First-principles data

According to PET-MAD-S 1.6 (machine-learned potential), PtHfGe (space group Pnma) has a volume of 17 Å³/atom.